Ge1 Li4 P4 Si1 (Amm2, orthorhombic) by GGA-PBEsol -> mean atomic volume 17.2 Å3/atom
Ge1 N8 Si3 Sn2 (Pm, monoclinic), ε_[001] = +1.2%, uniaxial by GGA-PBE -> mean atomic volume 12.7 Å3/atom
Co2 Fe5 Pd3 (P4/mmm, tetragonal) by GGA-PBE -> mean atomic volume 13.0 Å3/atom
As1 In4 P1 Sb2 (Pm, monoclinic) by PET-OMat-S (machine-learned potential) -> mean atomic volume 32.0 Å3/atom